Within r²SCAN and r²SCAN+rVV10, MoS2 (#187) (remark: signs depend on the cell's orientation) is found to have an electronic contribution to the Pockels coefficient r22 of -0.01 pm/V.
TaRuAs (#216) was studied in r2SCAN meta-GGA (remark: signs depend on the cell's orientation), where its electronic contribution to the Pockels coefficient r41 equals 0.41 pm/V.